{"formula": "GaZn3Ni4", "sg": "Pmma", "case": "point defect Va_Ni⁰ (site 2 of 2), supercell size: 32 atoms", "xc": "DFT (r2SCAN)", "avg. 1NN radial relaxation around the defect (+ outward, − inward) [angstrom]": -0.033, "largest atomic shift in the host crystal [angstrom]": 0.232}
{"formula": "Mo5W2Nb", "sg": "I4/mmm", "case": "point defect Mo_W⁰, supercell size: 32 atoms", "xc": "DFT (r2SCAN)", "avg. 1NN radial relaxation around the defect (+ outward, − inward) [angstrom]": -0.002, "largest atomic shift in the host crystal [angstrom]": 0.002}